Q: What does HSE give for Si adsorbed on free-standing single-layer 2H-MoTe₂ (remark: the same atoms are lower as another defect; such sites, shapes and spins missed their lab check)?
A: The vertical height of Si above the outermost atomic layer of the monolayer, charge state -1 is 1.27 Å, the Bader net charge on silicon in charge state -1 is 0.46 e, the d_NN(Si–Te), q = -2 is 2.61 Å, the vertical height of Si above the outermost atomic layer of the monolayer, charge state -2 is 1.24 Å and the Bader net charge on silicon in charge state -2 is 0.41 e.